DFT results

When the reaction Sc(Me-amd)3* → Sc(Me-amd)2* + Me-amd* on Sc/Si-terminated ScSi(010) (axes c < a < b) (Me-amd: N,N'-dimethylacetamidinate) is calculated with RPBE//rev-vdW-DF2 (remark: this method puts whole depositions too far uphill), the energy of reaction with all species adsorbed separately is -1.05 eV. We ran rev-vdW-DF2//r2SCAN+rVV10 on the etch step *AsH2 + *AsH → *As + AsH3(g) (AsH3 forming from AsH2 and a neighbouring AsH; once the site has reacted with 3 HBr) on InAs(110) at zero adsorbate coverage (1.57 nm² surface cell) (remark: not checked against measurements; other bonds change too; the initial surface may have a lower form) and found that its reaction energy (to separated products), optimal site found is 0.19 eV. We ran RPBE//rev-vdW-DF2 on the reaction Al(CH3CH(CH2)CH3)3Cl* + NiCl* → Al(CH3CH(CH2)CH3)2Cl* + Ni(CH3CH(CH2)CH3)Cl* on Al-terminated Ni2Al3(10-11) (remark: this method puts whole depositions too far uphill) and found that its energy of reaction with all species adsorbed separately is -0.21 eV. We ran optB88-vdW//rev-vdW-DF2 on SiH₄* → SiH₃* + H* on NbSi₂(10-12), Si-terminated, 7.8 CH₃ nm⁻² precoverage (surface cell area 1.53 nm²) (remark: not checked against measurements; the surface itself rearranges; the layer rearranges into a higher form than its reference, and a lower one may exist; may include a further rebuilding of the surface) and found that its energy of reaction with all species adsorbed separately is -0.68 eV. We ran RPBE//rev-vdW-DF2 on the reaction AlH₂(CH₃O)* → AlH₂* + CH₃O* on Al-terminated D0₂₃-ZrAl₃(110) (remark: this method puts whole depositions too far uphill) and found that its energy of reaction with all species adsorbed separately is 0.24 eV. We ran r2SCAN+rVV10 on the reaction SiH2CH3* → SiH2* + CH3* (decomposition of an adsorbed fragment; the group's CH3 moves to a surface Ge atom that is two bonds from its site, and its Si atom bonds to a surface Ge atom that is two bonds from its site) at the two atoms of one dimer (Ge-SiH2CH3 and Ge-H) on Ge(001)-(2×1), bare except at the reaction site (2.56 nm² surface cell) (remark: not checked against measurements; the reference surface relaxed to a lower form) and found that its energy of reaction to the product, lowest-energy site found is -0.03 eV. When the reaction Pt(CH3)3(Cp)* + H* → Pt(CH3)3* + CpH* on Pt(111) is calculated with rev-vdW-DF2 (remark: this method puts whole depositions too far uphill), the energy of reaction with all species adsorbed separately is -2.26 eV. When the reaction O-H* + O-AlCl2* → (O)2AlCl* + HCl (later ligand exchange; following O-H* + AlCl3 → O-AlCl2* + HCl; the grafted Al is bonded to one O and two OH of the surface) on amorphous Ta₂O₅ with a surface OH concentration of 4.7 per nm² (1.27 nm² surface cell) is calculated with HSE06-D3(BJ)//r2SCAN+rVV10 (remark: not checked against measurements; one patch of a glass that a learned potential made), the reaction energy including product desorption is 1.47 eV, the surface reaction energy excluding product desorption is 1.13 eV and the E_des (product) is 0.35 eV. When the dissociation step *CCHCCCHCHCC → *CCCHCHCC + *CHC on the (100) facet of Rh is calculated with optB88-vdW//rev-vdW-DF2 (remark: not checked against measurements), the energy of reaction with all species adsorbed separately is -0.35 eV. When the ligand transfer F* + GeCl4 → Cl* + GeFCl3, which hands Cl to a top Ga atom (originally bonded to 5 F) on 5-coordinated surface site of GaF₃ (01-12) (2.01 nm² surface cell) is calculated with HSE06-D3(BJ)//r2SCAN+rVV10 (remark: not checked against measurements; the ligand ends on another atom), the ΔE_reaction, most strongly bound state found to noninteracting products is 1.13 eV. When the reaction Si-O + CH3OH → Si-OCH3 + H-O of one molecule with one Si-O bond in amorphous SiOCN (hydrogen content 11 at.%, cell composition Si₄₀O₄₀N₁₈C₁₀H₁₄) (site selected as typical, Si–O distance 1.62 Å, first shell of 2 O and 2 N for the attacked Si and 2 Si for the leaving O, Si–O–Si = 130°) is calculated with PBE0-D3(BJ) on r2SCAN+rVV10 geometries (remark: the same calculation in r2SCAN+rVV10 missed its lab check on reaction energies; the glass is a bond-switching model), the energy of reaction from the separated gas molecule and glass, negative when energetically favored is 1.21 eV. We ran r2SCAN+rVV10//rev-vdW-DF2 on the reaction CH3CH2CHC* → CH3CHCHC* + H* on Si-terminated hexagonal MoSi2(10-11) (remark: not checked against measurements) and found that its energy of reaction with all species adsorbed separately is -0.02 eV. When the surface reaction N₂H₄(ads) → 2 NH₂(ads) on Ir(111) with CO preadsorbed at a coverage of 7.8 nm⁻² (surface cell area 1.03 nm²) is calculated with rev-vdW-DF2 (remark: not checked against measurements; the layer rearranges into a higher form than its reference, and a lower one may exist), the energy of reaction with all species adsorbed separately is -0.70 eV. When the reaction HfHCp(NH)* → HfH(Cp)* + NH* on Hf/N-terminated HfN(100) is calculated with r2SCAN+rVV10//rev-vdW-DF2 (remark: this method puts whole depositions too far uphill), the energy of reaction with all species adsorbed separately is 1.88 eV. When CH₃N(CH₃)CH₂C(CH₃)O(a) → CH₃CCH₂N(CH₃)CH₃(a) + O(a) on the Al-terminated (100) face of NiAl is calculated with RPBE//rev-vdW-DF2 (remark: not checked against measurements), the energy of reaction with all species adsorbed separately is -1.06 eV. We ran RPBE//rev-vdW-DF2 on SiHI₃* → SiHI₂* + I* on the Ni-terminated δ-Ni₂Si(100) surface (b < a < c setting) with 15.3 Si/nm² preadsorbed (surface cell area 1.05 nm²) (remark: not checked against measurements) and found that its energy of reaction with all species adsorbed separately is -0.92 eV. We ran rev-vdW-DF2 on the reaction Mo(NH2)(PF3)* → Mo(NH2)* + PF3* on Mo/N-terminated β-Mo2N(001) (remark: this method puts whole depositions too far uphill) and found that its energy of reaction with all species adsorbed separately is 0.38 eV. We ran r2SCAN+rVV10 on the etch step (*O)SiF3 + HCl(g) + NH3(g) → *OH + NH3(g) + SiClF3(g) (HCl breaking the last Si-O back bond, with NH3 as the proton's relay; once the site has reacted with 1 HF) on α-quartz SiO2(0001) with 9.7 geminal silanols per nm² (1.44 nm² cell) (remark: not checked against measurements) and found that its reaction energy from separated reactants to separated products is 0.35 eV, its energy of reaction from infinitely separated reactants to surface-bound products prior to desorption is -0.34 eV and its energy cost of releasing both volatile products from the surface into the gas phase is 0.69 eV. When Zn(C₂H₅)₂* + WOF₄* → Zn(C₂H₅)₂F* + WOF₃* on W(110) is calculated with optB88-vdW//rev-vdW-DF2 (remark: this method puts whole depositions too far uphill; an adsorbate has partly split), the energy of reaction with all species adsorbed separately is -0.58 eV. When the etch step (*N)2(*NH)SiF + HF(g) + NH3(g) → (*N)2SiF2 + *NH2 + NH3(g) (HF breaking the Si-N back bond (to *NH), with NH3 as the proton's relay) on amorphous Si₃N₄ with NH₂ and NH surface densities of 4.3 and 4.3 nm⁻² (site: Si, initial bonds: F 1.61 Å, N 1.70 Å, N 1.78 Å, N 1.82 Å, bond broken: 1.70 Å, cell area: 1.16 nm²) is calculated with rev-vdW-DF2//r2SCAN+rVV10 (remark: not checked against measurements; its edge-sharing tetrahedra may be unusually reactive; one patch of a glass that a learned potential made; one site of one small amorphous model; other bonds change too; the surface is metastable, as it has a lower form), the reaction energy from separated reactants to separated products is 1.20 eV, the energy of reaction from infinitely separated reactants to surface-bound products prior to desorption is 1.08 eV and the energy required to desorb the volatile reaction product is 0.12 eV. We ran rev-vdW-DF2 on the dissociation of SiBrI₂* into SiI₂* and Br* on the Si-terminated HfSi(210) surface (lattice parameters b < c < a) (remark: not checked against measurements) and found that its energy of reaction with all species adsorbed separately is -0.46 eV. When the surface reaction CH₃C(CH₂)NCH_ads → CH₂C(CH₂)NCH_ads + H_ads on NiSi(010) terminated by both Ni and Si atoms (axis convention b < a < c) is calculated with rev-vdW-DF2 (remark: not checked against measurements), the energy of reaction with all species adsorbed separately is 0.10 eV. When the reaction Si-N + HBr → Si-Br + H-N of one molecule with one Si-N bond in amorphous SiBCN with 8% H (modelled as Si28B24N54C8H10) (at one 1.76 Å bond picked for a low transition state, with the attacked Si bonded to 4 N, and the leaving N to 1 H and 2 Si at angles of 123° and 123° to the bond) is calculated with PBE0-D3(BJ) on r2SCAN+rVV10 geometries (remark: the same calculation in r2SCAN+rVV10 missed its lab check on reaction energies; the glass is a bond-switching model; this glass's gap and easiest reactions may be those of defects; the molecule splits at another bond first; the attacked bond doesn't fully break), the energy of reaction from the separated gas molecule and glass, negative when energetically favored is -1.21 eV. When the reaction Zn-O + HCl → Zn-Cl + H-O of one molecule with one Zn-O bond in a-InGaZnO₄ (lowest of all such bonds tested) is calculated with PBE0-D3(BJ) on r2SCAN+rVV10 geometries (remark: the same calculation in r2SCAN+rVV10 missed its lab check on reaction energies; a learned potential made the glass; the search is unsure in glasses with a metal; the attacked bond doesn't fully break), the energy of reaction from the separated gas molecule and glass, negative when energetically favored is -1.13 eV.